According to r2SCAN+D3(BJ), C2H10N2O5 (P21212) (+2.4% biaxial strain in the (100) plane) has a CBM effective mass of 1.80 m_0.
At the HSE06 level, orthorhombic C₂KO₂Rb (Cmcm, No. 63) (+3% uniaxial strain along [010]) shows a CBM effective mass of 0.63 m_0.
According to LDA, orthorhombic CO (Pnma, No. 62) (at 2 GPa) has a CBM effective mass of 1.15 m_0.
According to SCAN, hexagonal CrP₂ (P-6m2, No. 187) (remark: doubtful: the gap is so narrow that the bands may be inverted) has a CBM effective mass of 0.57 m_0.
At the PBEsol level, Li2MnSiSe4 (I-42m) (+2.25% biaxial strain in the (001) plane, other dimensions held) shows a CBM effective mass of 1.55 m_0.
According to TASK, triclinic C₆H₁₂O₆Re₂S₂ (P-1, No. 2) (at 4 GPa) (remark: doubtful) has a CBM effective mass of 3.07 m_0.
At the r²SCAN level, orthorhombic BaO₆SrZr₂ (Imm2, No. 44) (-1% uniaxial strain along [100]) shows a CBM effective mass of 0.70 m_0.
At the MS-PBEl level, rhombohedral CuF₆Sc (R-3m, No. 166) shows a CBM effective mass of 0.97 m_0.